orthorhombic MoSi2Ti (100) surface [Pmn21], slab thickness = 3.9 Å; SevenNet-l3i5 (machine-learned potential); surface formation energy: 1.72 J/m2
orthorhombic HfPdSi (010) surface [Pnma], slab thickness = 7.7 Å; CHGNet 0.3.0 (machine-learned potential); surface formation energy: 1.25 J/m2
orthorhombic CoFePt2 (110) surface [Pmmm], slab thickness = 8.8 Å; PET-OMat-S (machine-learned potential); surface formation energy: 1.73 J/m2
B2 CoFe (110) surface [Pm-3m], slab thickness = 5.9 Å; PBEsol; surface formation energy: 2.70 J/m2